| formula | symmetry | case | theory | calculated band gap [eV] | measured |
|---|---|---|---|---|---|
| ZrNiSi | P-62m | - | HISS+SOC | 0.00 | - |
| Ni2BiCuIn8 | P422 | - | DFT-HSE06 | 0.00 | - |
| TaW5Mo4 | P4/mmm | +3% biaxial strain parallel to (001) | PBEsol+DMFT | 0.00 | - |
| Li2SiTe3 | P31m | - | DFT-HSE06 | 0.56 | - |
| tetragonal HfO2 | - | -1.6% strain applied along the [110] axis | HSE12 | 6.82 | unstrained HfO2 (phase not stated): band gap = 5.5 eV |
| C4Cl3CoO4Sn | R3 | - | PBEsol+DMFT | 2.94 | - |
| Cd3Be5S4Se4 | P3m1 | P = 8 GPa | DFT-HSE06 | 1.51 | - |
| RuN3O3Cl | P63mc | - | rVV10 | 1.06 | - |